compound	space group	case	theory	remark	result
Fe2Sb	P4/nmm	-	HSE	-	net moment 1.98 μB/atom
Sc3In2N5	I4/mmm	-	DFT-LDA	doubtful: the gap is so narrow that the bands may be inverted	hole mass (harmonic mean over directions) 0.507 m_e
SrB2PtO6	R-3	+3% equibiaxial strain in (11-20)	PET-MAD-S 1.6 (machine-learned potential)	-	energy relative to the unstrained cell 12.22 meV/atom; mean in-plane stress, positive in tension 5.473 GPa
cubic Mn2FeGa	-	-	HSE	-	density of states within about 0.2 eV of the Fermi level 0.365 states/eV per atom; spin polarisation near the Fermi level -40.48 %; largest spin moment on one atom 4.357 μB
CsNaMgSe2	I-4m2	-	PET-OMAD-S (machine-learned potential)	-	elastic constant C44 7.27 GPa; Poisson's ratio (Hill average) 0.256; longitudinal speed of sound in a polycrystal 3.068 km/s; transverse speed of sound in a polycrystal 1.757 km/s; elastic Debye temperature 187.8 K
Hg4Zn2S3Se3	P3m1	-0.75% equibiaxial strain in (0001)	HSE	-	calculated smallest direct gap 0.418 eV; energy relative to the unstrained cell 0.897 meV/atom; mean in-plane stress, positive in tension -0.748 GPa
V2Pb	I4/mmm	-	vdW-DF3-opt1	-	volume 16.3 Å³/atom
Mg2Zn3STe4	R3m	-	MACE-MPA-0+D3(BJ) (machine-learned potential)	-	volume 28.3 Å³/atom
ZrSn3S8	R-3m	-	DD-r2SCANH	-	calculated smallest direct gap 1.895 eV
BaSrGa4O8	P-31m	-	DFT-LDA	-	calculated band gap 2.76 eV
C15b HfNi5	-	-	r²SCAN	-	spin polarisation near the Fermi level -52.34 %; largest spin moment on one atom 0.614 μB
AgAu5In2	I4/mmm	-	PET-MAD-S 1.6 (machine-learned potential)	-	lowest optical phonon at the zone centre (negative if imaginary) 25.47 cm⁻¹